Simulation summary

| Formula | Space group | Case | Functional | Remark | Result | measured |
|---|---|---|---|---|---|---|
| sodium hydrogen selenide | Cc | - | PET-OMAD-S (machine-learned potential) | - | lowest Γ-point phonon frequency excluding acoustic modes (imaginary reported as negative) 46.85 1/cm | - |
| ZnTe | F-43m | - | hybrid DFT (HSE06) | - | theoretical band gap 2.28 eV | band gap = 2.25 eV (zinc blende) |
| AlGaPbBr6 | R3 | uniaxial strain ε = +0.5% along [11-20] | rev-vdW-DF2 | - | orientationally averaged effective hole mass (harmonic average) 1.218 m_e; strain energy 0.009 meV atom⁻¹; σ (uniaxial, tension positive) 0.073 GPa | - |
| CoRu2Cu | P4/mmm | - | rSCAN | - | DOS near EF (about ±0.2 eV) 1.204 states/eV per atom; mean Fermi velocity ⟨vF⟩ 3.297 10⁵ m/s; spin polarisation of the electronic states near the Fermi level 0.47 %; largest local magnetic moment (spin contribution) 1.363 Bohr magnetons | - |
| ordered Lu2Si1.5Ge0.5O7 | R-3m | - | MACE-MPA-0 (machine-learned potential) | - | lowest Γ-point phonon frequency excluding acoustic modes (imaginary reported as negative) -28.89 1/cm | - |
| Sc3Au2Zn2Ge2 | Cm | - | vdW-DF3-opt2 | - | formation energy from the elements -0.65 eV per atom | - |
| SnSi4C | P3m1 | - | v2-sregTM | - | DOS near EF (about ±0.4 eV) 0.212 states/eV per atom | - |
| Y2PdMn3Sn4 | P-4m2 | - | PET-OMat-S (machine-learned potential) | - | Hill shear modulus 14.19 GPa; VRH-averaged elastic modulus E 39.56 GPa; elastic stiffness constant C11 71.12 GPa; elastic stiffness constant C12 61.86 GPa; elastic stiffness constant C13 51.15 GPa; elastic stiffness constant C33 87.60 GPa | - |
| C10H8Br2I2Sb2Pt | P-1 | - | r²SCAN+D3(BJ) | - | theoretical density 4.131 g/cm^3; average nearest-neighbour interatomic distance 1.440 Å; length of lattice vector a 4.038 Å; b-axis lattice constant 8.514 Å; cell length c 11.75 Å; average first-shell bond length around the I site 2.664 Å | - |
| C12H12Br4CuN2 | P-1 | (100) in-plane biaxial strain of +1.6%, no out-of-plane cell relaxation | r²SCAN+D3(BJ) | - | average nearest-neighbour interatomic distance 1.315 Å; minimum first-shell distance around Cu 2.425 Å; first-shell Cu bond distance (max.) 2.460 Å | - |
| K2TlAs | Amm2 | - | rSCAN | doubtful: it includes the strain energy of another functional's geometry | formation energy from the elements -0.40 eV per atom | - |
| molybdenum disulfide | Pa-3 | pressure: 2 GPa | DFT (LDA) | doubtful: it includes the strain energy of another functional's geometry | relative enthalpy (1T phase taken as zero) 358.6 meV atom⁻¹ | - |
| Sc3CoGa3Ge2 | P-62m | - | HSE12s | - | V/N 16.7 Å³/atom | - |
| InMn2Rh3 | P4/mmm | uniaxial strain ε = +1.6% along [001] | MACE-MPA-0 (machine-learned potential) | - | strain energy 1.297 meV atom⁻¹; σ (uniaxial, tension positive) 1.682 GPa | - |
| NiB | Cmcm | - | DFT (r2SCAN) | - | DOS near EF (about ±0.2 eV) 0.269 states/eV per atom; mean Fermi velocity ⟨vF⟩ 4.813 10⁵ m/s | - |
| CaCu2O3 | Pmmn | uniaxial strain ε = -1.5% along [100] | PET-OMAD-S (machine-learned potential) | - | strain energy 1.062 meV atom⁻¹; σ (uniaxial, tension positive) -1.833 GPa | - |
| RuNi2Pt2Pd | P4/mmm | +2% biaxial strain in the (001) plane | DFT (PBEsol) | - | theoretical band gap 0.00 eV | - |
| C2H8FN4O4P | Cc | - | PBEsol+D3(BJ) | - | theoretical band gap 5.04 eV | - |
| Ga3B2SbN3As3 | P31m | pressure: 1.5 GPa | DFT (r2SCAN) | - | DOS near EF (about ±0.4 eV) 0.200 states/eV per atom | - |
| Co2SbPO6 | Cmcm | - | hybrid DFT (HSE06) | not the ground state | largest local magnetic moment (spin contribution) 2.739 Bohr magnetons | - |
| ordered In0.75Ga0.25Te0.25Se0.75 | Pm | 28% unlike-species pairs, Pm ordering | r²SCAN+D3(BJ) | - | theoretical band gap 0.40 eV | - |
| LiZnFeO3 | C2 | - | DFT (r2SCAN) | - | ⟨d⟩ from the Zn site to its 6 NNs 2.110 Å | - |
| Rb2CuPo2 | Ibam | biaxial ε∥ = +0.5%, (001) plane | DFT (PBEsol) | - | V/N 39.0 Å³/atom | - |
| MgYCu4 | F-43m | - | hybrid DFT (HSE06) | - | theoretical band gap 0.00 eV | - |